Calculated properties

We ran PBEsol on cubic Au1 Cu1 [Pm-3m] (ε_biax = +2.4% in the (001) plane) and found that its electronic density of states near the Fermi level (within about 0.2 eV) is 0.305 states/eV per atom, its ⟨v_F⟩ is 10.51 10⁵ m/s and its avg. in-plane stress (+ = tension) is -0.059 GPa.